First-principles data

Crystal & Symmetry & Theory & Enthalpy of formation [eV atom⁻¹] \\
\hline
Mg$_2$Ta$_2$O$_7$ & No. 227 & r²SCAN & -2.95 \\
Co$_2$NiSn & No. 123 & GAM & -0.06 \\